compound & symmetry & system & method & remark & result \\
\hline
AgZnPO4 & P21 & Li on Zn's site, site 2a at 0.48 0.69 0.17, in equilibrium with the phases into which the crystal would decompose & r2SCAN with HSE06 band edges & further charges may be stable & defect formation energy at the valence band maximum (q = 0) 0.78 eV; defect formation energy at the valence band maximum (q = -1) 2.51 eV \\
ZnGeAs0.75P1.25 & I-42d & random alloy & r2SCAN & - & formation energy from the elements -0.26 eV/atom \\